r2SCAN+rVV10 gives BaSn2S3 [P21/m] a ΔE_hull of 0.0 meV atom⁻¹, a cohesive energy (E_coh) of 4.27 eV/atom, a theoretical density of 4.84 g/cm^3 and a DFT+SOC formation energy of -1.198 eV/atom. As measured, BaSn2S3 (β, orthorhombic) has a density of 4.819 g/cm³ (powder, experimental, below X-ray density). r2SCAN meta-GGA gives monoclinic Sn2PdSr2O8 [C2/m] a ΔE_hull of 0.0 meV atom⁻¹, a cohesive energy (E_coh) of 4.87 eV/atom, a theoretical density of 5.70 g/cm^3 and a DFT+SOC formation energy of -2.026 eV/atom. r2SCAN meta-GGA gives trigonal Sr2BaO3 [P-3m1] a ΔE_hull of 20 meV atom⁻¹, a cohesive energy (E_coh) of 5.24 eV/atom and a theoretical density of 5.40 g/cm^3. r2SCAN meta-GGA gives orthorhombic Ti2PbO5 [Pmmn] a ΔE_hull of 39 meV atom⁻¹, a cohesive energy (E_coh) of 6.10 eV/atom, a theoretical density of 5.78 g/cm^3 and a DFT+SOC formation energy of -2.760 eV/atom.